amorphous MoO$_{3}$ with 4.1 OH/nm² (model of the native oxide on Mo), MoO2Cl2 adsorbed on a full inhibitor layer of bis(dimethylamino)dimethylsilane (bound by SiMe2(NMe2)2 + H* → SiC4H12N* + C2H7N; 2.0 per nm²), less one molecule per cell,, 1.46 nm² cell, gas at 10 Pa by transition-state theory on optB88-vdW//r2SCAN+rVV10 (remark: not checked against measurements; one patch of a glass that a learned potential made; with estimated vibrations) => log10(θ) at adsorption-desorption equilibrium for the intact molecule, 400 °C, reactions ignored -7.0
Ru(0001)-(2×2)-O (0.25 ML, hcp sites), tetrakis(dimethylamido)hafnium adsorbed on a full inhibitor layer of (dimethylamino)trimethylsilane (bound by SiMe3(NMe2) → SiC3H9* + C2H6N*; 1.1 per nm²), 1.76 nm² cell, gas at 10 Pa by transition-state theory on r2SCAN+rVV10 (remark: not checked against measurements; with estimated vibrations) => log10(θ) at adsorption-desorption equilibrium for the intact molecule, 250 °C, reactions ignored -6.2
clean Cu(111), trihydrido(trimethylamine)aluminium adsorbed on a full inhibitor layer of aniline (bound by aniline → C6H6N* + ½ H2; 5.4 per nm²), 1.48 nm² cell, gas at 10 Pa by transition-state theory on rev-vdW-DF2//r2SCAN+rVV10 (remark: not checked against measurements; with estimated vibrations) => log10(θ) at adsorption-desorption equilibrium for the intact molecule, 250 °C, reactions ignored -10.1
Mo(110), with half a layer of O in threefold hollows (2×1), MoO2Cl2 adsorbed on a full inhibitor layer of aniline (bound by aniline → C6H6N* + ½ H2; 3.9 per nm²), 1.82 nm² cell, gas at 10 Pa by transition-state theory on r2SCAN+rVV10 (remark: not checked against measurements; with estimated vibrations) => log10(θ) at adsorption-desorption equilibrium for the intact molecule, 400 °C, reactions ignored -9.1
pristine TiN(100), MoO2Cl2 adsorbed on a full inhibitor layer of p-toluidine (bound by toluidine → C7H8N* + ½ H2; 5.6 per nm²), less one molecule per cell,, 1.78 nm² cell, gas at 10 Pa by transition-state theory on optB88-vdW//r2SCAN+rVV10 (remark: not checked against measurements; it binds more strongly between the inhibitors; with estimated vibrations) => log10(θ) at adsorption-desorption equilibrium for the intact molecule, 400 °C, reactions ignored -8.5
clean W(110), MoO2Br2 adsorbed on a full inhibitor layer of bis(dimethylamino)dimethylsilane (bound by SiMe2(NMe2)2 → SiC4H12N* + C2H6N*; 1.3 per nm²), less one molecule per cell,, 1.48 nm² cell, gas at 10 Pa by transition-state theory on r2SCAN+rVV10 (remark: not checked against measurements; with estimated vibrations) => log10(θ) at adsorption-desorption equilibrium for the intact molecule, 400 °C, reactions ignored 0.0
a-HfO$_{2}$ with a surface OH coverage of 6.7 per nm², tetrakis(dimethylamido)hafnium adsorbed on a full inhibitor layer of (dimethylamino)dimethyl(3,3,3-trifluoropropyl)silane (bound by SiMe2(C2H4CF3)(NMe2) + H* → SiC5H10F3* + C2H7N; 1.7 per nm²), 1.19 nm² cell, gas at 10 Pa by transition-state theory on HSE06-D3(BJ)//r2SCAN+rVV10 (remark: not checked against measurements; one patch of a glass that a learned potential made; with estimated vibrations) => log10(θ) at adsorption-desorption equilibrium for the intact molecule, 250 °C, reactions ignored -8.0
a-Si$_{3}$N$_{4}$ (F: 4.3 nm⁻², NH: 4.3 nm⁻²), methoxo(methyl)bis(methylcyclopentadienyl)hafnium adsorbed, 1.16 nm² cell, gas at 10 Pa by transition-state theory on r2SCAN+rVV10 (remark: not checked against measurements; one patch of a glass that a learned potential made; the slab has a lower form) => log10(θ) at adsorption-desorption equilibrium for the intact molecule, 250 °C, reactions ignored -6.1
Si(100)-(2×1) with one Si–NH$_{2}$ and one Si–H per dimer and all Si–NH$_{2}$ sites along the same edge of the row, tetrakis(ethylmethylamido)hafnium adsorbed, 1.18 nm² cell, gas at 10 Pa by transition-state theory on optB88-vdW//r2SCAN+rVV10 (remark: not checked against measurements; crowded by its periodic images) => log10(θ) at adsorption-desorption equilibrium for the intact molecule, 250 °C, reactions ignored -6.5
a-TiO$_{2}$ (4.1 OH/nm²) after the reaction O-H* + Mo(NtBu)2(NMe2)2 → O-Mo(NtBu)2(NMe2)* + HNMe2, H2 adsorbed, 1.46 nm² cell, gas at 10 Pa by transition-state theory on ωB97M-V//r2SCAN+rVV10 (remark: not checked against measurements; one patch of a glass that a learned potential made; the precursor's own reaction is doubtful) => log10(θ) at adsorption-desorption equilibrium for the intact molecule, 250 °C, reactions ignored -7.8
methylated amorphous SiO2 (a model of SiOCH), with 2.8 Si-CH3 and 1.4 OH per nm², carrying the product of O-H* + Mo(MeCp)(CO)2(NO) → O-Mo(CO)2(NO)* + MeCpH, H2 adsorbed, 1.45 nm² cell, gas at 10 Pa by transition-state theory on ωB97M-V//r2SCAN+rVV10 (remark: not checked against measurements; one patch of a glass that a learned potential made; the slab may have a lower form) => log10(θ) at adsorption-desorption equilibrium for the intact molecule, 250 °C, reactions ignored -9.5
a-Ta$_{2}$O$_{5}$ with a surface OH coverage of 4.7 per nm², MoCl5 adsorbed on a full inhibitor layer of trimethoxy(propyl)silane (bound by Si(nPr)(OMe)3 + H* → SiC5H13O2* + CH4O; 1.6 per nm²), 1.27 nm² cell, gas at 10 Pa by transition-state theory on optB88-vdW//r2SCAN+rVV10 (remark: not checked against measurements; one patch of a glass that a learned potential made; the slab has a lower form; with estimated vibrations) => log10(θ) at adsorption-desorption equilibrium for the intact molecule, 400 °C, reactions ignored -4.1
bare Pt(111), MoCl5 adsorbed on a full inhibitor layer of butanethiol (bound by BuSH → C4H9S* + ½ H2; 5.4 per nm²), less one molecule per cell,, 1.67 nm² cell, gas at 10 Pa by transition-state theory on rev-vdW-DF2//r2SCAN+rVV10 (remark: not checked against measurements; the inhibitors move aside, over an unknown barrier; with estimated vibrations) => log10(θ) at adsorption-desorption equilibrium for the intact molecule, 400 °C, reactions ignored -5.3
Cu$_{2}$O(100) surface bearing 5.6 bridging OH groups per nm², representing the native oxide of copper, HfCl4 adsorbed on a full inhibitor layer of 3-hexyne (bound by hexyne + H* → C6H11*; 2.8 per nm²), 1.43 nm² cell, gas at 10 Pa by transition-state theory on rev-vdW-DF2//r2SCAN+rVV10 (remark: not checked against measurements; it binds more strongly between the inhibitors; with estimated vibrations) => log10(θ) at adsorption-desorption equilibrium for the intact molecule, 250 °C, reactions ignored -5.9
clean TiSi$_{2}$(001) with the C54 structure, MoO2Cl2 adsorbed on a full inhibitor layer of aniline (bound by aniline → C6H6N* + H*; 4.5 per nm²), less one molecule per cell,, 1.57 nm² cell, gas at 10 Pa by transition-state theory on r2SCAN+rVV10 (remark: not checked against measurements; a ligand has nearly transferred in the adsorbed state; the slab has a lower form; with estimated vibrations) => log10(θ) at adsorption-desorption equilibrium for the intact molecule, 400 °C, reactions ignored 0.0
clean Co(0001), MoCl5 adsorbed on a full inhibitor layer of butylphosphonic acid (bound by BuPO3H2 → PC4H10O3* + ½ H2; 5.4 per nm²), less one molecule per cell,, 1.47 nm² cell, gas at 10 Pa by transition-state theory on rev-vdW-DF2//r2SCAN+rVV10 (remark: not checked against measurements; each molecule is taken to wait as the bound ion; it binds more strongly between the inhibitors; the adsorbed precursor is ionized, so this holds only at about one per cell; with estimated vibrations) => log10(θ) at adsorption-desorption equilibrium for the intact molecule, 400 °C, reactions ignored -5.0
a-WO$_{3}$ with 4.1 OH/nm² (W native oxide model), MoCl5 adsorbed on a full inhibitor layer of 3-hexyne (bound by hexyne + H* → C6H11*; 2.7 per nm²), 1.46 nm² cell, gas at 10 Pa by transition-state theory on optB88-vdW//r2SCAN+rVV10 (remark: not checked against measurements; one patch of a glass that a learned potential made; with estimated vibrations) => log10(θ) at adsorption-desorption equilibrium for the intact molecule, 400 °C, reactions ignored -6.4
model Ru native oxide: disordered RuO$_{2}$ overlayer on Ru(0001), 3.8 OH per nm², tetrakis(dimethylamido)hafnium adsorbed on a full inhibitor layer of butanethiol (bound by BuSH + OH* → C4H9S* + H2O; 3.8 per nm²), 1.57 nm² cell, gas at 10 Pa by transition-state theory on optB88-vdW//r2SCAN+rVV10 (remark: not checked against measurements; its electronic state is in doubt; one patch of a glass that a learned potential made; with estimated vibrations) => log10(θ) at adsorption-desorption equilibrium for the intact molecule, 250 °C, reactions ignored -5.1
a-InGaZnO$_{4}$ with a surface OH coverage of 6.9 per nm², bis(cyclopentadienyl)ruthenium adsorbed, 1.16 nm² cell, gas at 10 Pa by transition-state theory on HSE06-D3(BJ)//r2SCAN+rVV10 (remark: not checked against measurements; one patch of a glass that a learned potential made; the slab has a lower form) => log10(θ) at adsorption-desorption equilibrium for the intact molecule, 250 °C, reactions ignored -3.0
amorphous Al$_{2}$O$_{3}$ with 7.2 OH/nm², functionalized by O-H* + MoOF$_{4}$ → O-MoOF$_{3}$* + HF, H2 adsorbed, 1.11 nm² cell, gas at 10 Pa by transition-state theory on ωB97M-V//r2SCAN+rVV10 (remark: not checked against measurements; one patch of a glass that a learned potential made; the slab has a lower form) => log10(θ) at adsorption-desorption equilibrium for the intact molecule, 250 °C, reactions ignored -7.8
bare Ir(111), tetrakis(dimethylamido)hafnium adsorbed on a full inhibitor layer of aniline (bound by aniline → aniline*; 1.3 per nm²), 1.59 nm² cell, gas at 10 Pa by transition-state theory on optB88-vdW//r2SCAN+rVV10 (remark: not checked against measurements; with estimated vibrations) => log10(θ) at adsorption-desorption equilibrium for the intact molecule, 250 °C, reactions ignored -3.0
hydroxylated wurtzite ZnO(0001), with 5.6 bridging OH per nm², tetrakis(dimethylamido)hafnium adsorbed on a full inhibitor layer of (dimethylamino)trimethylsilane (bound by SiMe3(NMe2) + H* → SiC3H9* + C2H7N; 2.8 per nm²), less one molecule per cell,, 1.44 nm² cell, gas at 10 Pa by transition-state theory on optB88-vdW//r2SCAN+rVV10 (remark: not checked against measurements; the polar slab has an unscreened field; with estimated vibrations) => log10(θ) at adsorption-desorption equilibrium for the intact molecule, 250 °C, reactions ignored -3.6
Ge(100)-(2×1):H with one H per dimer atom, AsH3 adsorbed, 1.28 nm² cell, gas at 10 Pa by transition-state theory on optB88-vdW//r2SCAN+rVV10 (remark: not checked against measurements) => log10(θ) at adsorption-desorption equilibrium for the intact molecule, 250 °C, reactions ignored -8.6
OH-covered wurtzite CoO(0001) (5.7 bridging OH/nm²) as a model for the native oxide on Co, MoO2Cl2 adsorbed on a full inhibitor layer of acetylacetone (enol) (bound by Hacac + OH* → C5H7O2* + H2O; 2.8 per nm²), 1.40 nm² cell, gas at 10 Pa by transition-state theory on HSE06-D3(BJ)//r2SCAN+rVV10 (remark: not checked against measurements; with estimated vibrations) => log10(θ) at adsorption-desorption equilibrium for the intact molecule, 400 °C, reactions ignored 0.0